{"compound": "Y2PtAu3", "space_group": "Pmm2", "method": "DFT (r2SCAN)", "plasma frequency [eV]": 4.91, "rms Fermi velocity [×10⁵ m/s]": 5.70, "resistivity times mean free path [×10⁻¹⁶ Ω m²]": 12.7, "lowest plasma frequency [eV]": 3.87, "highest plasma frequency [eV]": 5.49, "resistivity times mean free path along best axis [×10⁻¹⁶ Ω m²]": 10.4}
{"compound": "YZnAl4", "space_group": "Cmcm", "method": "DFT (r2SCAN)", "plasma frequency [eV]": 4.55, "rms Fermi velocity [×10⁵ m/s]": 6.35, "resistivity times mean free path [×10⁻¹⁶ Ω m²]": 16.0, "lowest plasma frequency [eV]": 4.07, "highest plasma frequency [eV]": 4.82, "resistivity times mean free path along best axis [×10⁻¹⁶ Ω m²]": 14.1}
{"compound": "CaLa6In5", "space_group": "Immm", "method": "DFT (r2SCAN)", "plasma frequency [eV]": 1.95, "rms Fermi velocity [×10⁵ m/s]": 2.45, "resistivity times mean free path [×10⁻¹⁶ Ω m²]": 34.6, "lowest plasma frequency [eV]": 1.75, "highest plasma frequency [eV]": 2.04, "resistivity times mean free path along best axis [×10⁻¹⁶ Ω m²]": 30.3}
{"compound": "ordered AmSe1.75S0.25", "space_group": "P1", "method": "DFT (r2SCAN)", "plasma frequency [eV]": 2.63, "rms Fermi velocity [×10⁵ m/s]": 2.51, "resistivity times mean free path [×10⁻¹⁶ Ω m²]": 27.9, "lowest plasma frequency [eV]": 1.15, "highest plasma frequency [eV]": 3.39, "resistivity times mean free path along best axis [×10⁻¹⁶ Ω m²]": 21.6}
{"compound": "La2Ga3Si", "space_group": "P-6m2", "method": "DFT (r2SCAN)", "plasma frequency [eV]": 3.80, "rms Fermi velocity [×10⁵ m/s]": 5.79, "resistivity times mean free path [×10⁻¹⁶ Ω m²]": 20.2, "lowest plasma frequency [eV]": 3.11, "highest plasma frequency [eV]": 4.11, "resistivity times mean free path along best axis [×10⁻¹⁶ Ω m²]": 17.7}
{"compound": "Zr6GaSn2", "space_group": "P-62m", "method": "DFT (r2SCAN)", "plasma frequency [eV]": 2.78, "rms Fermi velocity [×10⁵ m/s]": 3.02, "resistivity times mean free path [×10⁻¹⁶ Ω m²]": 20.5, "lowest plasma frequency [eV]": 1.86, "highest plasma frequency [eV]": 4.04, "resistivity times mean free path along best axis [×10⁻¹⁶ Ω m²]": 10.3}
{"compound": "niobium carbide (NbC)", "space_group": "P6_3/mmc", "method": "DFT (r2SCAN)", "plasma frequency [eV]": 3.94, "rms Fermi velocity [×10⁵ m/s]": 4.21, "resistivity times mean free path [×10⁻¹⁶ Ω m²]": 14.1, "lowest plasma frequency [eV]": 3.66, "highest plasma frequency [eV]": 4.45, "resistivity times mean free path along best axis [×10⁻¹⁶ Ω m²]": 11.5}
{"compound": "MgPdCuAl", "space_group": "F-43m", "method": "DFT (r2SCAN)", "plasma frequency [eV]": 8.26, "rms Fermi velocity [×10⁵ m/s]": 11.6, "resistivity times mean free path [×10⁻¹⁶ Ω m²]": 8.39}